Calculated properties

## Cs6AgBr5 (C2/m)
r2SCAN+rVV10 shifted to the HSE06 gap results
direct absorption edge (α = 1 μm⁻¹): 3.14 eV
calculated absorption threshold measured from the band-gap energy: 0.03 eV
direct absorption edge (α = 10 μm⁻¹): 3.23 eV
direct optical absorption coefficient α at λ = 589 nm: 0.00 per μm
photovoltaic efficiency limit of a 0.5 μm film from direct optical transitions: 3.1 %

## Rb$_{3}$BeF$_{5}$ (I4/mcm)
r2SCAN shifted to the HSE06 gap results
direct absorption edge (α = 1 μm⁻¹): 8.39 eV
calculated absorption threshold measured from the band-gap energy: 0.19 eV
direct absorption edge (α = 10 μm⁻¹): 10.10 eV
direct optical absorption coefficient α at λ = 589 nm: 0.00 per μm
photovoltaic efficiency limit of a 0.5 μm film from direct optical transitions: 0.0 %